Simulation summary

Calculations on BaAgAu<sub>2</sub>In [#119] with DFT-r2SCAN yield a principal component of the electric field gradient at the indium site of -7.56 ×10²¹ V/m², a η of the EFG at In of 0.00, an absolute value of the nuclear quadrupole coupling constant of indium of 141 MHz and a highest In NQR frequency of 23.5 MHz.

Calculations on GdGeSbO<sub>6</sub> [#149] with DFT-r2SCAN yield a principal component of the electric field gradient at the oxygen site of -8.40 ×10²¹ V/m², a η of the EFG at O of 0.66, an absolute value of the nuclear quadrupole coupling constant of oxygen of 5.20 MHz and a highest O NQR frequency of 1.45 MHz.

Calculations on Cu<sub>2</sub>Cr<sub>3</sub>TaS<sub>8</sub> [#6] with DFT-r2SCAN yield a principal component of the electric field gradient at the tantalum site of -9.96 ×10²¹ V/m², a η of the EFG at Ta of 0.89, an absolute value of the nuclear quadrupole coupling constant of tantalum of 763 MHz and a highest Ta NQR frequency of 150 MHz.

Calculations on Rb<sub>2</sub>UB<sub>2</sub>O<sub>7</sub> [#15] with DFT-r2SCAN yield a principal component of the electric field gradient at the boron site of 2.99 ×10²¹ V/m², a η of the EFG at B of 0.32, an absolute value of the nuclear quadrupole coupling constant of boron of 2.93 MHz and a highest B NQR frequency of 1.49 MHz.

With DFT-r2SCAN, we obtain for Nb<sub>2</sub>PtGa [#47] a principal component of the electric field gradient at the niobium site of 3.59 ×10²¹ V/m², a η of the EFG at Nb of 0.07, an absolute value of the nuclear quadrupole coupling constant of niobium of 27.8 MHz, a highest Nb NQR frequency of 4.63 MHz, a principal component of the electric field gradient at the gallium site of -7.40 ×10²¹ V/m² and a η of the EFG at Ga of 0.26.

Calculations on Mo<sub>2</sub>O<sub>5</sub> [#59] with r2SCAN+U+rVV10 yield a principal component of the electric field gradient at the molybdenum site of 16.9 ×10²¹ V/m², a η of the EFG at Mo of 0.42, an absolute value of the nuclear quadrupole coupling constant of molybdenum of 8.98 MHz and a highest Mo NQR frequency of 2.61 MHz.

With r2SCAN+rVV10, we obtain for Cs<sub>3</sub>TlNp<sub>3</sub>Se<sub>8</sub> [#166] a principal component of the electric field gradient at the cesium site of -11.5 ×10²¹ V/m², a η of the EFG at Cs of 0.72, an absolute value of the nuclear quadrupole coupling constant of cesium of 0.952 MHz, a highest Cs NQR frequency of 0.193 MHz, a principal component of the electric field gradient at the thallium site of 2.61 ×10²¹ V/m² and a η of the EFG at Tl of 0.85.

With DFT-r2SCAN, we obtain for Li<sub>3</sub>Ca<sub>2</sub>YbPb<sub>3</sub> [#187] a principal component of the electric field gradient at the calcium site of -0.66 ×10²¹ V/m², a η of the EFG at Ca of 0.01, an absolute value of the nuclear quadrupole coupling constant of calcium of 0.654 MHz and a highest Ca NQR frequency of 0.140 MHz.